First-principles data

When Y₂Sc₂O (P4/mmm) (external pressure of 4 GPa) is calculated with r²SCAN, the change in volume is -5.281 %.
We ran GAM on Sc₄Ru₃Pd (Cmmm) and found that its volume is 17.3 Å³/atom.
We ran r²SCAN on UNi₄Al (F4̄3m) and found that its lowest optical phonon at the zone centre (negative if imaginary) is -51.89 cm⁻¹.
When Ba₄CaTe₅ (R3̄m) ((0001) biaxial strain, ε = +1.5%) is calculated with HSE06, the theoretical smallest direct gap is 2.782 eV, the energy relative to the unstrained cell is 2.646 meV/atom and the mean in-plane stress, positive in tension is 0.728 GPa.